Computed values

compound	case	functional	remark	ε(+1/-2) − E_VBM, a-InGaZn4O7 [eV]	ε(-1/-2) − E_VBM, a-InGaZn4O7 [eV]
interstitial O near the a-HfO2/a-InGaZn4O7 interface	depth 0.1 Å in amorphous InGaZn4O7 measured from interface 2, 2 O bonds in the +2 charge state, 1 Ga + 1 Hf + 1 Zn bonds in the -2 charge state	r2SCAN	one site in one model; a metastable level in HSE06; the glass itself may hold the carrier; not converged with the cell's size; the same calculation in HSE06 missed its lab check	0.79	0.37